Relaxed structures from a DFT study of the Ti adatom on Si-terminated C54 TiSi2(011)

They can include metastable forms and reference structures, such as a clean host or a free molecule. Learned potentials proposed many of the starting structures, and made any amorphous part.

A slab (Si84Ti37), relaxed in r2SCAN with the first 48 atoms held:
121
Lattice="14.3359 0 0 4.7786 11.8455 0 0 0 24" pbc="T T F"
Si 4.779 0.721 6.5
Si 9.557 0.721 6.5
Si 14.336 0.721 6.5
Si 5.973 3.682 6.5
Si 10.752 3.682 6.5
Si 15.531 3.682 6.5
Si 4.779 6.643 6.5
Si 9.557 6.643 6.5
Si 14.336 6.643 6.5
Si 5.973 9.605 6.5
Si 10.752 9.605 6.5
Si 15.531 9.605 6.5
Ti 3.584 2.753 7.462
Ti 8.363 2.753 7.462
Ti 13.141 2.753 7.462
Ti 2.389 5.715 7.462
Ti 7.168 5.715 7.462
Ti 11.947 5.715 7.462
Ti 3.584 8.676 7.462
Ti 8.363 8.676 7.462
Ti 13.141 8.676 7.462
Ti 7.168 11.637 7.462
Ti 11.947 11.637 7.462
Ti 16.725 11.637 7.462
Si 1.195 1.825 8.424
Si 5.973 1.825 8.424
Si 10.752 1.825 8.424
Si 4.779 4.786 8.424
Si 9.557 4.786 8.424
Si 14.336 4.786 8.424
Si 5.973 7.748 8.424
Si 10.752 7.748 8.424
Si 15.531 7.748 8.424
Si 4.779 10.709 8.424
Si 9.557 10.709 8.424
Si 14.336 10.709 8.424
Si 3.584 0.825 9.46
Si 8.363 0.825 9.46
Si 13.141 0.825 9.46
Si 2.389 3.786 9.46
Si 7.168 3.786 9.46
Si 11.947 3.786 9.46
Si 3.584 6.747 9.46
Si 8.363 6.747 9.46
Si 13.141 6.747 9.46
Si 7.168 9.709 9.46
Si 11.947 9.709 9.46
Si 16.725 9.709 9.46
Ti 4.784 2.85 10.437
Ti 9.557 2.85 10.43
Ti 14.324 2.845 10.434
Ti 5.977 5.813 10.417
Ti 10.759 5.808 10.44
Ti 15.526 5.805 10.425
Ti 9.563 8.785 10.435
Ti 5.975 11.732 10.441
Ti 10.74 11.74 10.449
Ti 15.522 11.735 10.445
Ti 4.787 8.788 10.455
Ti 14.335 8.793 10.451
Si 3.604 4.899 11.331
Si 2.407 1.885 11.433
Si 7.167 1.912 11.402
Si 11.942 1.905 11.409
Si 8.37 4.876 11.376
Si 13.123 4.851 11.397
Si 7.169 7.83 11.372
Si 11.96 7.829 11.389
Si 16.73 7.837 11.377
Si 8.357 10.814 11.427
Si 13.11 10.815 11.415
Si 17.91 10.797 11.43
Si 14.331 0.97 12.365
Si 15.562 3.802 12.38
Si 5.996 3.896 12.448
Si 4.808 6.803 12.435
Si 9.561 6.836 12.437
Si 14.3 6.842 12.415
Si 4.784 0.939 12.487
Si 9.543 0.926 12.456
Si 10.733 3.846 12.487
Si 5.974 9.835 12.531
Si 10.733 9.803 12.53
Si 15.534 9.822 12.524
Ti 8.358 3.005 13.342
Ti 3.614 3.068 13.313
Ti 2.41 5.859 13.327
Ti 8.355 8.893 13.321
Ti 11.972 0.003 13.427
Ti 2.383 0.084 13.447
Ti 13.085 2.954 13.419
Ti 7.203 5.887 13.38
Ti 11.917 5.867 13.41
Ti 3.576 8.838 13.378
Ti 13.141 8.909 13.382
Ti 7.147 0.004 13.46
Si 14.486 5.003 14.125
Si 15.604 7.903 14.2
Si 6.118 7.979 14.243
Si 10.806 7.995 14.236
Si 10.765 2.067 14.269
Si 6.007 2.224 14.264
Si 9.466 10.942 14.312
Si 9.5 5.066 14.408
Si 4.681 10.83 14.426
Si 14.334 11.011 14.435
Si 4.72 5.187 14.55
Si 14.613 1.278 14.727
Si 13.096 7.139 15.247
Si 8.078 1.348 15.348
Si 2.653 1.838 15.337
Si 8.24 7.169 15.292
Si 2.432 4.177 15.42
Si 3.343 7.05 15.517
Si 9.474 3.097 15.926
Si 12.974 4.874 15.862
Si 4.802 8.888 15.913
Si 14.425 8.903 15.946
Si 9.525 8.992 15.903
Si 4.683 3.118 16.024
Ti 15.386 6.153 16.222

A slab (Si84Ti37), relaxed in r2SCAN with the first 48 atoms held:
121
Lattice="14.3359 0 0 4.7786 11.8455 0 0 0 24" pbc="T T F"
Si 4.779 0.721 6.5
Si 9.557 0.721 6.5
Si 14.336 0.721 6.5
Si 5.973 3.682 6.5
Si 10.752 3.682 6.5
Si 15.531 3.682 6.5
Si 4.779 6.643 6.5
Si 9.557 6.643 6.5
Si 14.336 6.643 6.5
Si 5.973 9.605 6.5
Si 10.752 9.605 6.5
Si 15.531 9.605 6.5
Ti 3.584 2.753 7.462
Ti 8.363 2.753 7.462
Ti 13.141 2.753 7.462
Ti 2.389 5.715 7.462
Ti 7.168 5.715 7.462
Ti 11.947 5.715 7.462
Ti 3.584 8.676 7.462
Ti 8.363 8.676 7.462
Ti 13.141 8.676 7.462
Ti 7.168 11.637 7.462
Ti 11.947 11.637 7.462
Ti 16.725 11.637 7.462
Si 1.195 1.825 8.424
Si 5.973 1.825 8.424
Si 10.752 1.825 8.424
Si 4.779 4.786 8.424
Si 9.557 4.786 8.424
Si 14.336 4.786 8.424
Si 5.973 7.748 8.424
Si 10.752 7.748 8.424
Si 15.531 7.748 8.424
Si 4.779 10.709 8.424
Si 9.557 10.709 8.424
Si 14.336 10.709 8.424
Si 3.584 0.825 9.46
Si 8.363 0.825 9.46
Si 13.141 0.825 9.46
Si 2.389 3.786 9.46
Si 7.168 3.786 9.46
Si 11.947 3.786 9.46
Si 3.584 6.747 9.46
Si 8.363 6.747 9.46
Si 13.141 6.747 9.46
Si 7.168 9.709 9.46
Si 11.947 9.709 9.46
Si 16.725 9.709 9.46
Ti 4.784 2.832 10.434
Ti 9.552 2.847 10.424
Ti 14.315 2.858 10.418
Ti 5.979 5.81 10.419
Ti 10.754 5.809 10.43
Ti 15.534 5.822 10.421
Ti 9.55 8.801 10.446
Ti 5.975 11.732 10.436
Ti 10.737 11.732 10.448
Ti 15.531 11.738 10.439
Ti 4.782 8.788 10.456
Ti 14.342 8.779 10.463
Si 7.176 1.892 11.387
Si 11.954 1.913 11.407
Si 3.611 4.835 11.375
Si 8.366 4.878 11.358
Si 13.139 4.889 11.399
Si 7.164 7.835 11.367
Si 11.945 7.841 11.373
Si 16.724 7.848 11.376
Si 13.132 10.807 11.409
Si 17.91 10.806 11.444
Si 2.374 1.903 11.463
Si 8.331 10.836 11.452
Si 14.301 1.009 12.312
Si 15.548 3.909 12.289
Si 9.558 0.919 12.442
Si 10.73 3.866 12.443
Si 4.794 6.818 12.43
Si 9.541 6.854 12.409
Si 4.791 0.934 12.478
Si 5.976 3.856 12.47
Si 14.346 6.792 12.475
Si 5.977 9.84 12.525
Si 10.755 9.779 12.509
Si 15.541 9.805 12.544
Ti 8.389 2.998 13.311
Ti 2.444 5.891 13.316
Ti 7.18 5.89 13.338
Ti 11.88 5.901 13.346
Ti 8.342 8.891 13.334
Ti 3.595 2.966 13.442
Ti 13.085 3.084 13.416
Ti 3.574 8.833 13.388
Ti 13.138 8.888 13.351
Ti 11.942 11.822 13.432
Ti 11.987 0.013 13.455
Ti 2.328 0.122 13.487
Si 10.772 2.075 14.243
Si 6.117 2.169 14.237
Si 6.098 7.966 14.242
Si 15.589 7.985 14.215
Si 4.843 5.119 14.311
Si 10.804 7.964 14.26
Si 9.476 5.063 14.377
Si 4.729 10.749 14.448
Si 9.47 10.875 14.386
Si 14.294 10.983 14.429
Si 15.167 4.266 14.58
Si 14.312 1.183 14.681
Si 8.166 1.294 15.321
Si 8.214 7.131 15.272
Si 13.016 7.146 15.276
Si 3.883 0.991 15.431
Si 12.976 4.805 15.44
Si 1.906 2.204 15.518
Si 3.243 7.143 15.457
Si 9.494 3.095 15.903
Ti 2.955 4.608 15.854
Si 9.505 8.935 15.93
Si 14.331 8.968 15.947
Si 4.915 3.012 16.023
Si 4.798 8.864 15.959

A slab (Si84Ti37), relaxed in r2SCAN with the first 48 atoms held:
121
Lattice="14.3359 0 0 4.7786 11.8455 0 0 0 24" pbc="T T F"
Si 4.779 0.721 6.5
Si 9.557 0.721 6.5
Si 14.336 0.721 6.5
Si 5.973 3.682 6.5
Si 10.752 3.682 6.5
Si 15.531 3.682 6.5
Si 4.779 6.643 6.5
Si 9.557 6.643 6.5
Si 14.336 6.643 6.5
Si 5.973 9.605 6.5
Si 10.752 9.605 6.5
Si 15.531 9.605 6.5
Ti 3.584 2.753 7.462
Ti 8.363 2.753 7.462
Ti 13.141 2.753 7.462
Ti 2.389 5.715 7.462
Ti 7.168 5.715 7.462
Ti 11.947 5.715 7.462
Ti 3.584 8.676 7.462
Ti 8.363 8.676 7.462
Ti 13.141 8.676 7.462
Ti 7.168 11.637 7.462
Ti 11.947 11.637 7.462
Ti 16.725 11.637 7.462
Si 1.195 1.825 8.424
Si 5.973 1.825 8.424
Si 10.752 1.825 8.424
Si 4.779 4.786 8.424
Si 9.557 4.786 8.424
Si 14.336 4.786 8.424
Si 5.973 7.748 8.424
Si 10.752 7.748 8.424
Si 15.531 7.748 8.424
Si 4.779 10.709 8.424
Si 9.557 10.709 8.424
Si 14.336 10.709 8.424
Si 3.584 0.825 9.46
Si 8.363 0.825 9.46
Si 13.141 0.825 9.46
Si 2.389 3.786 9.46
Si 7.168 3.786 9.46
Si 11.947 3.786 9.46
Si 3.584 6.747 9.46
Si 8.363 6.747 9.46
Si 13.141 6.747 9.46
Si 7.168 9.709 9.46
Si 11.947 9.709 9.46
Si 16.725 9.709 9.46
Ti 4.778 2.85 10.447
Ti 14.333 2.853 10.425
Ti 5.978 5.804 10.422
Ti 10.754 5.808 10.433
Ti 15.523 5.818 10.427
Ti 4.779 8.787 10.43
Ti 9.563 8.776 10.431
Ti 14.326 8.799 10.42
Ti 5.976 11.731 10.444
Ti 15.524 11.743 10.44
Ti 9.567 2.846 10.451
Ti 10.728 11.747 10.459
Si 2.402 1.923 11.419
Si 7.16 1.911 11.401
Si 11.96 1.908 11.403
Si 3.595 4.866 11.373
Si 8.374 4.869 11.378
Si 13.126 4.875 11.393
Si 7.163 7.832 11.367
Si 11.953 7.824 11.379
Si 16.716 7.861 11.359
Si 8.355 10.785 11.412
Si 13.135 10.834 11.398
Si 17.89 10.764 11.417
Si 14.291 0.888 12.387
Si 15.516 3.886 12.427
Si 4.801 6.856 12.39
Si 4.736 0.943 12.539
Si 9.586 0.949 12.473
Si 10.768 3.841 12.525
Si 5.945 3.87 12.515
Si 9.587 6.825 12.461
Si 14.309 6.832 12.456
Si 5.95 9.771 12.515
Si 10.724 9.795 12.501
Si 15.509 9.796 12.499
Ti 8.338 3.002 13.344
Ti 7.198 5.897 13.346
Ti 16.725 5.942 13.267
Ti 8.346 8.87 13.326
Ti 13.119 8.939 13.321
Ti 13.187 2.965 13.384
Ti 11.958 5.876 13.443
Ti 17.885 8.839 13.39
Ti 7.161 11.802 13.399
Ti 11.925 11.837 13.413
Ti 16.719 11.815 13.409
Ti 3.494 3.061 13.504
Si 1.142 1.988 14.193
Si 15.553 8.001 14.203
Si 6.02 2.131 14.294
Si 14.335 5.049 14.332
Si 6.08 7.944 14.297
Si 10.849 8.014 14.253
Si 9.482 10.906 14.294
Si 10.914 2.06 14.352
Si 9.485 5.032 14.409
Si 4.814 5.188 14.424
Si 4.681 10.949 14.417
Si 14.266 10.988 14.385
Si 8.158 1.278 15.302
Si 8.26 7.134 15.281
Si 12.95 7.246 15.306
Si 13.077 1.218 15.368
Si 3.446 6.945 15.393
Si 2.005 4.916 15.606
Si 9.505 3.065 15.914
Si 4.822 3.297 15.945
Si 4.71 8.899 15.911
Si 9.522 8.976 15.916
Si 14.32 9.009 15.896
Si 2.585 2.567 16.059
Ti 14.476 3.12 16.148

A slab (Si84Ti37), relaxed in r2SCAN with the first 48 atoms held:
121
Lattice="14.3359 0 0 4.7786 11.8455 0 0 0 24" pbc="T T F"
Si 4.779 0.721 6.5
Si 9.557 0.721 6.5
Si 14.336 0.721 6.5
Si 5.973 3.682 6.5
Si 10.752 3.682 6.5
Si 15.531 3.682 6.5
Si 4.779 6.643 6.5
Si 9.557 6.643 6.5
Si 14.336 6.643 6.5
Si 5.973 9.605 6.5
Si 10.752 9.605 6.5
Si 15.531 9.605 6.5
Ti 3.584 2.753 7.462
Ti 8.363 2.753 7.462
Ti 13.141 2.753 7.462
Ti 2.389 5.715 7.462
Ti 7.168 5.715 7.462
Ti 11.947 5.715 7.462
Ti 3.584 8.676 7.462
Ti 8.363 8.676 7.462
Ti 13.141 8.676 7.462
Ti 7.168 11.637 7.462
Ti 11.947 11.637 7.462
Ti 16.725 11.637 7.462
Si 1.195 1.825 8.424
Si 5.973 1.825 8.424
Si 10.752 1.825 8.424
Si 4.779 4.786 8.424
Si 9.557 4.786 8.424
Si 14.336 4.786 8.424
Si 5.973 7.748 8.424
Si 10.752 7.748 8.424
Si 15.531 7.748 8.424
Si 4.779 10.709 8.424
Si 9.557 10.709 8.424
Si 14.336 10.709 8.424
Si 3.584 0.825 9.46
Si 8.363 0.825 9.46
Si 13.141 0.825 9.46
Si 2.389 3.786 9.46
Si 7.168 3.786 9.46
Si 11.947 3.786 9.46
Si 3.584 6.747 9.46
Si 8.363 6.747 9.46
Si 13.141 6.747 9.46
Si 7.168 9.709 9.46
Si 11.947 9.709 9.46
Si 16.725 9.709 9.46
Ti 4.777 2.846 10.45
Ti 14.332 2.851 10.42
Ti 5.974 5.811 10.428
Ti 10.756 5.815 10.441
Ti 15.533 5.838 10.396
Ti 4.782 8.78 10.445
Ti 9.562 8.776 10.436
Ti 14.334 8.794 10.435
Ti 5.973 11.718 10.427
Ti 15.523 11.739 10.446
Ti 9.568 2.854 10.456
Ti 10.738 11.74 10.451
Si 2.4 1.88 11.394
Si 7.168 1.907 11.404
Si 11.951 1.905 11.395
Si 3.594 4.892 11.36
Si 8.371 4.887 11.39
Si 13.13 4.884 11.382
Si 7.164 7.824 11.385
Si 11.955 7.841 11.384
Si 16.727 7.851 11.38
Si 8.359 10.793 11.414
Si 13.134 10.822 11.415
Si 17.878 10.754 11.42
Si 15.567 3.921 12.338
Si 14.276 0.841 12.368
Si 4.789 6.826 12.441
Si 14.327 6.858 12.416
Si 4.781 0.924 12.501
Si 9.589 0.946 12.496
Si 5.956 3.868 12.498
Si 10.776 3.853 12.537
Si 9.582 6.847 12.46
Si 5.961 9.78 12.531
Si 10.74 9.79 12.521
Si 15.517 9.825 12.491
Ti 8.357 3.019 13.339
Ti 13.193 2.965 13.336
Ti 16.71 5.907 13.322
Ti 8.355 8.89 13.323
Ti 3.544 2.998 13.381
Ti 7.168 5.879 13.4
Ti 11.971 5.918 13.42
Ti 13.139 8.913 13.366
Ti 17.888 8.85 13.398
Ti 7.191 11.813 13.448
Ti 11.937 11.832 13.435
Ti 16.742 11.836 13.431
Si 1.178 2.057 13.954
Si 14.311 5.046 14.19
Si 15.562 8.018 14.224
Si 6.047 2.137 14.299
Si 6.085 7.988 14.288
Si 10.854 7.995 14.284
Si 9.494 10.932 14.339
Si 10.947 2.082 14.372
Si 9.503 5.061 14.409
Si 14.28 11.032 14.384
Si 4.677 5.12 14.462
Si 4.677 10.953 14.452
Si 8.168 1.314 15.307
Si 8.239 7.175 15.29
Si 13.287 1.332 15.353
Si 3.37 7.018 15.403
Si 13.194 7.106 15.361
Si 2.727 1.725 15.648
Si 9.522 3.094 15.91
Si 4.625 3.153 15.854
Si 4.715 8.912 15.928
Si 9.536 8.992 15.911
Si 14.32 9.094 15.907
Ti 14.946 3.254 15.986
Si 15.522 6 16.012

A slab (Si84Ti37), relaxed in r2SCAN with the first 48 atoms held:
121
Lattice="14.3359 0 0 4.7786 11.8455 0 0 0 24" pbc="T T F"
Si 4.779 0.721 6.5
Si 9.557 0.721 6.5
Si 14.336 0.721 6.5
Si 5.973 3.682 6.5
Si 10.752 3.682 6.5
Si 15.531 3.682 6.5
Si 4.779 6.643 6.5
Si 9.557 6.643 6.5
Si 14.336 6.643 6.5
Si 5.973 9.605 6.5
Si 10.752 9.605 6.5
Si 15.531 9.605 6.5
Ti 3.584 2.753 7.462
Ti 8.363 2.753 7.462
Ti 13.141 2.753 7.462
Ti 2.389 5.715 7.462
Ti 7.168 5.715 7.462
Ti 11.947 5.715 7.462
Ti 3.584 8.676 7.462
Ti 8.363 8.676 7.462
Ti 13.141 8.676 7.462
Ti 7.168 11.637 7.462
Ti 11.947 11.637 7.462
Ti 16.725 11.637 7.462
Si 1.195 1.825 8.424
Si 5.973 1.825 8.424
Si 10.752 1.825 8.424
Si 4.779 4.786 8.424
Si 9.557 4.786 8.424
Si 14.336 4.786 8.424
Si 5.973 7.748 8.424
Si 10.752 7.748 8.424
Si 15.531 7.748 8.424
Si 4.779 10.709 8.424
Si 9.557 10.709 8.424
Si 14.336 10.709 8.424
Si 3.584 0.825 9.46
Si 8.363 0.825 9.46
Si 13.141 0.825 9.46
Si 2.389 3.786 9.46
Si 7.168 3.786 9.46
Si 11.947 3.786 9.46
Si 3.584 6.747 9.46
Si 8.363 6.747 9.46
Si 13.141 6.747 9.46
Si 7.168 9.709 9.46
Si 11.947 9.709 9.46
Si 16.725 9.709 9.46
Ti 4.785 2.842 10.445
Ti 9.565 2.845 10.444
Ti 14.314 2.837 10.41
Ti 5.969 5.81 10.443
Ti 10.755 5.803 10.424
Ti 15.521 5.819 10.433
Ti 9.551 8.786 10.421
Ti 5.98 11.718 10.425
Ti 15.537 11.748 10.439
Ti 10.739 11.755 10.436
Ti 4.785 8.784 10.47
Ti 14.334 8.789 10.465
Si 2.408 1.862 11.429
Si 7.183 1.902 11.397
Si 11.967 1.917 11.424
Si 8.346 4.845 11.375
Si 3.605 4.906 11.362
Si 13.113 4.857 11.415
Si 7.175 7.836 11.376
Si 11.953 7.825 11.38
Si 16.716 7.834 11.39
Si 8.331 10.815 11.433
Si 13.131 10.838 11.394
Si 17.921 10.807 11.434
Si 15.597 3.859 12.212
Si 14.35 0.967 12.325
Si 9.504 6.771 12.387
Si 10.718 9.944 12.395
Si 4.778 0.926 12.498
Si 9.577 0.932 12.465
Si 5.97 3.857 12.491
Si 10.764 3.875 12.502
Si 4.812 6.839 12.468
Si 14.286 6.776 12.462
Si 6.001 9.827 12.538
Si 15.543 9.898 12.494
Ti 3.579 3.029 13.348
Ti 8.376 3.002 13.34
Ti 8.395 8.892 13.331
Ti 13.182 2.986 13.419
Ti 7.184 5.882 13.382
Ti 11.919 5.923 13.43
Ti 16.673 5.854 13.397
Ti 17.895 8.848 13.372
Ti 13.158 8.927 13.352
Ti 11.97 11.836 13.447
Ti 12.022 0.033 13.454
Ti 2.4 0.083 13.493
Si 10.774 8.112 13.852
Si 15.556 8.076 14.105
Si 6.081 2.146 14.262
Si 10.822 2.105 14.252
Si 6.194 7.998 14.337
Si 9.507 5.043 14.414
Si 4.798 5.114 14.351
Si 4.724 10.744 14.442
Si 9.552 10.916 14.36
Si 15.519 3.547 14.523
Si 14.363 11.024 14.47
Si 14.145 5.445 14.583
Si 14.556 1.175 14.672
Si 8.213 1.294 15.319
Si 8.356 7.103 15.278
Si 3.342 7.184 15.384
Si 2.607 1.916 15.488
Si 12.164 7.583 15.601
Si 4.751 3.071 15.924
Si 9.536 3.092 15.933
Si 9.817 8.868 15.898
Si 14.138 8.908 15.884
Ti 2.889 4.65 15.976
Si 4.844 8.892 16.008
Si 15.428 6.676 16.191

A slab (Si84Ti37), relaxed in r2SCAN with the first 48 atoms held:
121
Lattice="14.3359 0 0 4.7786 11.8455 0 0 0 24" pbc="T T F"
Si 4.779 0.721 6.5
Si 9.557 0.721 6.5
Si 14.336 0.721 6.5
Si 5.973 3.682 6.5
Si 10.752 3.682 6.5
Si 15.531 3.682 6.5
Si 4.779 6.643 6.5
Si 9.557 6.643 6.5
Si 14.336 6.643 6.5
Si 5.973 9.605 6.5
Si 10.752 9.605 6.5
Si 15.531 9.605 6.5
Ti 3.584 2.753 7.462
Ti 8.363 2.753 7.462
Ti 13.141 2.753 7.462
Ti 2.389 5.715 7.462
Ti 7.168 5.715 7.462
Ti 11.947 5.715 7.462
Ti 3.584 8.676 7.462
Ti 8.363 8.676 7.462
Ti 13.141 8.676 7.462
Ti 7.168 11.637 7.462
Ti 11.947 11.637 7.462
Ti 16.725 11.637 7.462
Si 1.195 1.825 8.424
Si 5.973 1.825 8.424
Si 10.752 1.825 8.424
Si 4.779 4.786 8.424
Si 9.557 4.786 8.424
Si 14.336 4.786 8.424
Si 5.973 7.748 8.424
Si 10.752 7.748 8.424
Si 15.531 7.748 8.424
Si 4.779 10.709 8.424
Si 9.557 10.709 8.424
Si 14.336 10.709 8.424
Si 3.584 0.825 9.46
Si 8.363 0.825 9.46
Si 13.141 0.825 9.46
Si 2.389 3.786 9.46
Si 7.168 3.786 9.46
Si 11.947 3.786 9.46
Si 3.584 6.747 9.46
Si 8.363 6.747 9.46
Si 13.141 6.747 9.46
Si 7.168 9.709 9.46
Si 11.947 9.709 9.46
Si 16.725 9.709 9.46
Ti 9.565 2.839 10.45
Ti 14.319 2.83 10.418
Ti 5.973 5.812 10.43
Ti 10.752 5.811 10.434
Ti 15.528 5.815 10.423
Ti 4.78 8.788 10.45
Ti 9.559 8.791 10.437
Ti 14.337 8.789 10.441
Ti 5.969 11.721 10.435
Ti 10.743 11.743 10.445
Ti 4.792 2.851 10.451
Ti 15.527 11.734 10.451
Si 2.396 1.868 11.415
Si 7.178 1.902 11.404
Si 11.951 1.899 11.437
Si 3.602 4.909 11.353
Si 8.358 4.876 11.371
Si 13.152 4.866 11.358
Si 7.16 7.832 11.377
Si 16.721 7.81 11.395
Si 11.946 7.866 11.363
Si 8.35 10.816 11.426
Si 13.119 10.786 11.427
Si 17.893 10.797 11.436
Si 14.313 0.947 12.34
Si 15.597 3.848 12.253
Si 9.532 6.844 12.434
Si 4.792 0.933 12.479
Si 9.558 0.887 12.472
Si 5.995 3.868 12.505
Si 10.789 3.889 12.458
Si 4.804 6.819 12.476
Si 14.368 6.781 12.485
Si 5.964 9.839 12.528
Si 10.72 9.82 12.512
Si 15.515 9.786 12.53
Ti 3.601 3.034 13.288
Ti 8.395 2.99 13.34
Ti 11.913 5.97 13.268
Ti 8.337 8.915 13.327
Ti 17.909 8.871 13.33
Ti 13.226 3.022 13.399
Ti 2.379 5.845 13.398
Ti 7.191 5.888 13.398
Ti 13.113 8.83 13.412
Ti 11.949 11.833 13.427
Ti 2.386 0.069 13.455
Ti 16.731 11.823 13.489
Si 10.856 2.114 14.22
Si 10.78 8.04 14.219
Si 6.061 2.103 14.305
Si 9.512 5.101 14.343
Si 6.095 7.991 14.251
Si 15.648 7.981 14.296
Si 9.46 10.971 14.332
Si 4.667 10.808 14.403
Si 14.27 10.923 14.44
Si 4.72 5.055 14.45
Si 14.132 5.302 14.495
Si 15.723 3.64 14.611
Si 14.697 1.27 14.721
Si 8.288 1.211 15.329
Si 3.416 7.14 15.303
Si 8.211 7.196 15.304
Si 2.723 1.858 15.394
Ti 11.841 4.385 15.484
Si 12.664 7.04 15.587
Si 12.617 1.811 15.765
Si 4.703 3.112 15.893
Si 9.456 3.159 15.87
Si 14.214 8.877 15.893
Si 9.508 9.016 15.913
Si 4.787 8.901 15.954

A slab (Si84Ti37), relaxed in r2SCAN with the first 48 atoms held:
121
Lattice="14.3359 0 0 4.7786 11.8455 0 0 0 24" pbc="T T F"
Si 4.779 0.721 6.5
Si 9.557 0.721 6.5
Si 14.336 0.721 6.5
Si 5.973 3.682 6.5
Si 10.752 3.682 6.5
Si 15.531 3.682 6.5
Si 4.779 6.643 6.5
Si 9.557 6.643 6.5
Si 14.336 6.643 6.5
Si 5.973 9.605 6.5
Si 10.752 9.605 6.5
Si 15.531 9.605 6.5
Ti 3.584 2.753 7.462
Ti 8.363 2.753 7.462
Ti 13.141 2.753 7.462
Ti 2.389 5.715 7.462
Ti 7.168 5.715 7.462
Ti 11.947 5.715 7.462
Ti 3.584 8.676 7.462
Ti 8.363 8.676 7.462
Ti 13.141 8.676 7.462
Ti 7.168 11.637 7.462
Ti 11.947 11.637 7.462
Ti 16.725 11.637 7.462
Si 1.195 1.825 8.424
Si 5.973 1.825 8.424
Si 10.752 1.825 8.424
Si 4.779 4.786 8.424
Si 9.557 4.786 8.424
Si 14.336 4.786 8.424
Si 5.973 7.748 8.424
Si 10.752 7.748 8.424
Si 15.531 7.748 8.424
Si 4.779 10.709 8.424
Si 9.557 10.709 8.424
Si 14.336 10.709 8.424
Si 3.584 0.825 9.46
Si 8.363 0.825 9.46
Si 13.141 0.825 9.46
Si 2.389 3.786 9.46
Si 7.168 3.786 9.46
Si 11.947 3.786 9.46
Si 3.584 6.747 9.46
Si 8.363 6.747 9.46
Si 13.141 6.747 9.46
Si 7.168 9.709 9.46
Si 11.947 9.709 9.46
Si 16.725 9.709 9.46
Ti 14.325 2.85 10.416
Ti 4.778 2.852 10.44
Ti 5.973 5.809 10.428
Ti 10.755 5.81 10.436
Ti 15.522 5.825 10.417
Ti 4.785 8.773 10.443
Ti 9.563 8.78 10.444
Ti 14.334 8.787 10.438
Ti 5.975 11.736 10.426
Ti 10.746 11.741 10.435
Ti 15.524 11.737 10.436
Ti 9.564 2.852 10.453
Si 2.394 1.9 11.39
Si 7.168 1.904 11.404
Si 11.951 1.904 11.386
Si 3.582 4.878 11.375
Si 8.372 4.878 11.387
Si 13.138 4.889 11.396
Si 7.174 7.823 11.386
Si 11.961 7.817 11.404
Si 16.724 7.821 11.39
Si 8.359 10.811 11.391
Si 13.144 10.831 11.408
Si 17.916 10.79 11.392
Si 14.342 0.913 12.415
Si 15.528 3.853 12.395
Si 4.802 6.836 12.443
Si 4.794 0.937 12.47
Si 9.587 0.948 12.467
Si 10.765 3.844 12.523
Si 5.965 3.866 12.499
Si 9.588 6.821 12.472
Si 14.363 6.825 12.498
Si 5.982 9.784 12.488
Si 10.762 9.811 12.482
Si 15.534 9.785 12.502
Ti 3.554 3.017 13.343
Ti 8.354 3.003 13.348
Ti 13.179 2.96 13.333
Ti 3.59 8.896 13.333
Ti 8.378 8.906 13.329
Ti 13.15 8.926 13.336
Ti 2.395 5.869 13.386
Ti 7.196 5.895 13.382
Ti 7.146 11.829 13.392
Ti 11.931 11.843 13.44
Ti 16.728 11.82 13.388
Ti 11.959 5.872 13.475
Si 14.379 5.031 14.24
Si 10.851 8.045 14.229
Si 6.014 2.175 14.303
Si 6.095 7.995 14.265
Si 15.654 8.008 14.278
Si 1.192 2.015 14.384
Si 10.941 2.068 14.366
Si 9.497 5.04 14.413
Si 4.764 5.1 14.361
Si 4.689 10.953 14.377
Si 9.461 10.966 14.392
Si 14.279 11 14.366
Si 3.483 1.188 15.278
Si 13.112 1.195 15.32
Si 8.13 1.313 15.323
Si 3.407 7.145 15.33
Si 8.204 7.181 15.298
Si 2.174 3.993 15.382
Si 12.877 7.3 15.367
Si 9.516 3.078 15.914
Si 4.738 8.975 15.892
Si 9.511 9.003 15.903
Si 14.307 9.047 15.88
Si 4.55 3.15 15.993
Ti 14.115 3.284 16.036
